AgAlO2 (Pna21) (at 8 GPa) was studied in r2SCAN+rVV10 (remark: doubtful: it includes the strain energy of another functional's geometry), where its enthalpy with the I4mm phase taken as zero equals -795.8 meV/atom.